HSE06 gives an Al dangling bond (backed by three N) with added H near the interface of Si3N4 on the polar faces of Al0.25Ga0.75N (0.7 Å into the Al0.25Ga0.75N from interface 1, the metal face, (0001), of Al0.25Ga0.75N against Si3N4) (remark: one site in one model; a lower structure may be missing; not checked against measurements) a ΔE(passivation) with H2 molecules as the source or sink of atoms, for εF at midgap in Al0.25Ga0.75N (negative values exothermic) of 0.00 eV.